{"compound": "Si(111) capped by a monolayer of F, one on each topmost Si", "system": "etch step F2(g) → F (on a further Si) + F (on its neighbour Si and a further Si), with the surface's Si-Si parted (the first reaction of F2 near the Si-Si back bond of (*Si)3SiF), lateral cell area of 1.15 nm²", "method": "r²SCAN+rVV10", "remark": "a structure isn't fully relaxed", "ZPE correction to ETS (referenced to separated reactants) [eV]": 0.00, "change in zero-point energy on adsorption, before reaction [eV]": 0.02, "change in zero-point energy from the separated reactants to the product [eV]": 0.06}
{"compound": "adsorbed Cl atom on the Si-terminated Mo3Si(110) surface precovered with 3.7 N(CH3)2/nm²", "system": "simulation cell of 1.35 nm² in the surface plane", "method": "rev-vdW-DF2", "remark": "this method missed its lab check on clean surfaces; the layer rearranges into a higher form than its reference, and a lower one may exist; the search may have missed a lower arrangement of the layer", "adsorbate binding energy (negative = attractive) [eV]": -3.41, "change in adsorption energy relative to the clean surface (positive = weaker binding) [eV]": -0.07}
{"compound": "bixbyite Sc2O3", "system": "Ru_i center", "method": "DD-RSH-CAM", "remark": "a lower state may be missing; less sure for a partly filled d or f shell; the host's gap may be too wide; this method missed its lab check", "(2+/3+) triple donor level above the valence band [eV]": 2.32, "(2+/3+) triple donor level below the conduction band [eV]": 4.95, "(+/2+) double donor level above the valence band [eV]": 4.88, "(+/2+) double donor level below the conduction band [eV]": 2.40, "(0/+) donor level above the valence band [eV]": 5.73, "(0/+) donor level below the conduction band [eV]": 1.55}
{"compound": "amorphous In-Ga-Zn-O (In:Ga:Zn = 3:1:2)", "system": "Zn atom (neighbours O at 1.95, 1.95 and 2.03 Å; H at 1.66 Å; nearest metal Ga at 2.90 Å; 1.66 Å from the defect) at an O vacancy holding two H (charge 0; as two H on metals; the missing O was bonded to 1 In and 2 Zn; nearest metals Zn at 2.0 Å, In at 2.0 Å, Zn at 2.3 Å, In at 3.2 Å and Ga at 3.5 Å)", "method": "r²SCAN", "remark": "such values missed their lab check; a learned potential made the glass", "⁶⁷Zn quadrupole coupling constant (C_Q) [MHz]": 10.6, "asymmetry ηQ of the quadrupole coupling tensor": 0.70}
{"compound": "a-InGaO (In:Ga = 1:5)", "system": "Ga atom (with a share of the trapped electrons; neighbours O at 1.87, 1.91 and 1.91 Å; nearest metal In at 2.63 Å; 4.28 Å from the defect) at interstitial H (charge -1; as a hydroxyl; nearest metals Ga at 2.4 Å, In at 2.6 Å, Ga at 2.6 Å, Ga at 2.9 Å and In at 3.2 Å)", "method": "r²SCAN", "remark": "not checked against measurements; a learned potential made the glass; metals trap two of the electrons, and in HSE06 such forms are almost never as stable as charge +1; includes a lasting rearrangement of the glass; without the cell's charged background, about 0.2 eV higher per unit of positive charge; with the core hole its sign may differ", "Ga 1s XPS binding energy shift (initial-state approximation) referenced to the mean of all Ga sites in the defect-free film [eV]": -0.08, "initial-state Ga 1s core-level binding energy shift relative to the same atom in the defect-free structure [eV]": -0.18}
{"compound": "the reactant complex of the gas-phase abstraction Ir(EtCp)(CO)2 + O → Ir(cyclo[C(CH2CH2)CHCHCHCH])(CO)2 + OH", "system": "triplet", "method": "ωB97X-D3(BJ)", "C–H distance (bond broken in the reaction) [Å]": 1.10, "C–H Mayer BO (bond cleaved in the reaction)": 0.97, "separation of the oxygen and hydrogen atoms between which the reaction forms a bond [Å]": 2.57, "MBO(O–H) for the bond formed during the reaction": 0.00}
{"compound": "zinc-blende CdS", "space_group": "F-43m", "system": "interstitial Fe", "method": "HSE06", "remark": "a lower state may be missing; this method missed its lab check on levels", "photoluminescence linewidth at 300 K for recombination of a valence-band hole with the defect in charge state +1 [eV]": 0.55}
{"compound": "β-Si3N4(0001) with 6.0 NH2 and 6.0 NH per nm²", "system": "band of the antisymmetric N-H stretch of weakly hydrogen-bonded NH2 bonded to Si (3 modes per cell) at the reacting site before the step N-H* + RuCp2 → N-Ru(C5H5)* + CpH, 1.5 nm² cell", "method": "GGA-PBEsol", "remark": "not checked against measurements", "IR intensity per cell from the dynamic dipole normal to the surface [km/mol]": 23}